MoPt2-type VPt2 [Immm], -2.25% biaxial strain in the (010) plane, other dimensions held / PBEsol+DMFT / largest paramagnetic-state d-shell local moment at long times 0.262 μB / largest instantaneous d-electron local moment 1.881 μB / mass enhancement m*/m 1.231